DFT results

rev-vdW-DF2 gives Rh(111) with adsorbed SiH2F (remark: some starts fell apart, so it may be short-lived) a nearest surface Rh distance from adsorbate Si of 2.32 Å, an internal F-Si bond length of the adsorbate of 1.65 Å and an internal Si-H bond length of the adsorbate of 1.50 Å. rev-vdW-DF2 predicts that SiH adsorbed on Si-terminated MnP-type RhSi(011) (axes b < a < c) has a nearest surface Rh distance from adsorbate Si of 2.44 Å, a shortest bond from adsorbate Si to surface Si of 2.47 Å and an internal Si-H bond length of the adsorbate of 1.50 Å.